r2SCAN meta-GGA predicts that hexagonal NiS(11-20) (d_slab = 6.8 Å) has an electronic density of states near the Fermi level (within about 0.4 eV) of 0.897 states/eV per atom.
r2SCAN meta-GGA predicts that ordered Hf0.8Zr0.2N (C2/m) has an electronic density of states near the Fermi level (within about 0.4 eV) of 0.299 states/eV per atom.
DFT (PBEsol) predicts that a neutral N vacancy (site 5 of 5) in Hf2Zr4CN5 (P3m1) (36-atom cell) has an electronic density of states near the Fermi level (within about 0.4 eV) of 0.280 states/eV per atom.
DFT (PBE) predicts that P replacing C (P_C) in C3 N6 Na5 (Im-3m) (on 1 of 6 sublattice sites) (remark: doubtful) has an electronic density of states near the Fermi level (within about 0.4 eV) of 0.216 states/eV per atom.
r2SCAN+rVV10 gives neutral antisite Pd on the S sublattice (Pd_S) in palladium sulfide Pd4S (P-421c) (supercell size: 40 atoms) an electronic density of states near the Fermi level (within about 0.4 eV) of 0.640 states/eV per atom.
DFT (PBE) gives a neutral Hf vacancy defect (Vac_Hf) in ordered Hf0.5Zr0.5C (R-3m) (supercell size: 32 atoms) an electronic density of states near the Fermi level (within about 0.4 eV) of 0.292 states/eV per atom.
LAK predicts that Sb replacing Si (Sb_Si) in MnP-type PtSi (25% Sb doping) has an electronic density of states near the Fermi level (within about 0.4 eV) of 0.298 states/eV per atom.
r2SCAN meta-GGA predicts that Mo1 S2 Se2 Ti1 (P3m1) has an electronic density of states near the Fermi level (within about 0.4 eV) of 0.211 states/eV per atom.